DFT-HSE06 run on BaAg2Al2 (P4/nmm) finished: computed band gap = 0.00 eV
DFT-HSE06 run on Li4OBrCl (Cmcm) finished: computed band gap = 6.35 eV
M06-2X run on ordered Mg0.25Zn0.5Hg0.25S0.25Te0.75 (Amm2) finished: computed band gap = 3.38 eV
rev-vdW-DF2 run on W2SeTe3 (P2/m), sheet, 2 layers finished: computed band gap = 0.95 eV
HISS run on LaCN2F (P21/m), (110) surface, 6.3 Å film (remark: doubtful: the cells may differ in a second way, such as a distortion that only some of them made, so their differences needn't come from the stated change) finished: computed band gap = 5.35 eV
HISS run on GeO2 (C2/m) finished: computed band gap = 5.53 eV; vs observed: GeO2 (rutile, P42/mnm): band gap = 4.68 eV
optB88-vdW run on RuIr4 (I4/m) finished: computed band gap = 0.00 eV
DFT-HSE06 run on Nb4Co3 (P6/mmm) finished: computed band gap = 0.00 eV
DFT (LDA) run on WIr8 (I4/mmm), (001) surface, 5.8 Å film finished: computed band gap = 0.00 eV
DFT-HSE06 run on (100)-oriented LaCu2GaGe surface (P4/nmm), 6.3 Å thick film finished: computed band gap = 0.00 eV
PBEsol+D3(BJ) run on (110)-oriented thortveitite-type Ca2As2O7 surface (C2/m), 5.5 Å thick film (remark: doubtful: the cells may differ in a second way, such as a distortion that only some of them made, so their differences needn't come from the stated change) finished: computed band gap = 3.67 eV
HSE06+D3(BJ) run on InAlTeS2 (Cm) finished: computed band gap = 1.38 eV
DFT-PBEsol run on ordered Mg0.5Zn0.5S0.25Se0.25Te0.5 (P-4) finished: computed band gap = 1.72 eV
PBEsol+DMFT run on (101)-oriented MgZr3Co2 surface (P4/mmm), 8.8 Å thick film finished: computed band gap = 0.00 eV
MS-PBEl run on MgScNi, film with its surfaces parallel to the (001) planes, approximately 8 Å thick, indexed in the unit cell of the ordered structure finished: computed band gap = 0.00 eV
EV93 run on ordered Mg0.5Cd0.25Zn0.25S (Cm) finished: computed band gap = 2.87 eV
DFT-HSE06 run on (100)-oriented CaScPt2Al surface (I-4m2), 10.4 Å thick film finished: computed band gap = 0.00 eV
DFT-HSE06 run on (110)-oriented Zr5Fe4Rh surface (P4/mmm), 8.9 Å thick film finished: computed band gap = 0.00 eV
DFT-r2SCAN run on (11-20)-oriented La2CoRhO6 surface (R-3), 8.4 Å thick film finished: computed band gap = 0.00 eV
GW (G0W0 from r2SCAN) run on Rb2ZrBr6 (Fm-3m) finished: computed band gap = 5.13 eV
HISS run on alpha-B (R-3m) finished: computed band gap = 2.27 eV; vs observed: B (β-rhombohedral, R-3m): band gap = 1.5 eV (approximate)
vdW-DF3-opt2 run on (110)-oriented Ta5Mo4Pt surface (P4/mmm), 4.6 Å thick film finished: computed band gap = 0.00 eV
DFT-HSE06 run on (100)-oriented HfPd5Cu2 surface (I4/mmm), 6.0 Å thick film finished: computed band gap = 0.00 eV
DFT-PBEsol run on TiCu2Al (P63/mmc) finished: computed band gap = 0.00 eV
DFT-PBEsol run on Ba3BiO (R-3m) finished: computed band gap = 0.00 eV
DFT-HSE06 run on (100)-oriented MgNiSn2 surface (Cmmm), 6.9 Å thick film finished: computed band gap = 0.00 eV
DFT-HSE06 run on RuFeIr4 (Pmmm) finished: computed band gap = 0.00 eV
r2SCAN+SOC run on (010)-oriented Ba2InPbP surface (P21/m), 7.1 Å thick film finished: computed band gap = 0.00 eV
DFT-HSE06 run on CuGe2As3 (Cc), (010) surface, 17.8 Å film finished: computed band gap = 0.00 eV
DFT-HSE06 run on (11-20)-oriented ordered Hf1.5Ti0.5BiP surface (P3m1), 9.4 Å thick film finished: computed band gap = 0.00 eV
DFT (LDA) run on (010)-oriented ordered Mg0.5Cd0.5S0.75Se0.25 surface (Cm), 6.2 Å thick film finished: computed band gap = 2.21 eV
DFT-HSE06 run on Ta2V3W (R-3m) finished: computed band gap = 0.00 eV